{"compound": "monoclinic HfO2", "space_group": "P21/c", "system": "interstitial H next to interstitial H, charge 0, C1 symmetry", "method": "RPBE at r2SCAN's lattice", "H-H bond distance at the defect site [Å]": 0.748}
{"compound": "germanium-I", "system": "H_i-H_i associate, at the experimental lattice constant, q = 0, point group Cs", "method": "RPBE", "remark": "the cell may be too small", "H–H bond length at the defect (64-site supercell, single k-point) [Å]": 0.762}
{"compound": "wurtzite aluminum nitride", "space_group": "P6_3mc, #186", "system": "H_i-H_i associate, C3v-symmetric defect, net charge 0", "method": "r2SCAN meta-GGA", "H-H bond distance at the defect site [Å]": 0.737, "total magnetic moment (spin contribution) [Bohr magnetons]": 0}